Calculated properties

crystal & space group & system & method & remark & result \\
\hline
BiHfMg(1 0 0) & P4/nmm, no. 129 & slab thickness = 6.5 Å & HISS+SOC & doubtful: it includes the strain energy of another functional's geometry & surface energy γ 1.13 J/m² \\
MgHf4S8 & C2/m & neutral Hf vacancy (site 1 of 2), 26-atom cell, from the pure elements & SevenNet-0 (machine-learned potential) & - & formation energy 4.10 eV \\